| Compound | Space group | Functional | Remark | Effective mass of electrons [m₀] |
|---|---|---|---|---|
| Sn2SrCs2Se2S2 | C2/m | TASK | - | 0.54 |
| HgGaAlTe3Se | P1 | DFT-PBEsol | doubtful | 0.12 |
| Zn4Hg2S3Se3 | P3m1 | GLLB-SC | - | 0.10 |
| InB3N4 | P-43m | DFT-PBEsol | - | 0.92 |
| LaSbO4 | I4_1/a | r²SCAN+D3(BJ) | - | 0.49 |
| ordered Mg0.75Cd0.25O | P3m1 | vdW-DF3-opt1 | - | 0.33 |
| SrRa3Se4 | Cmmm | mBJ | doubtful | 0.50 |
| Sn2PtSe6 | P-31m | r²SCAN+rVV10 | - | 0.49 |
| InAl2B2As5 | Cm | DFT-HSE06 | - | 0.31 |
| AlKSe2 | C2 | DFT-r2SCAN | - | 0.32 |
| GaScCdSe2Te2 | C2 | DFT-r2SCAN | - | 0.65 |
| AcCsSSe | R3m | LAK | - | 0.59 |